According to r²SCAN, Pt2CuIn (P4/mmm) has a shear modulus of 68 GPa and a Young's modulus of 182 GPa.

At the r²SCAN level, ordered In0.5Ga0.5N (I-42d) shows a volume of 13.3 Å³/atom.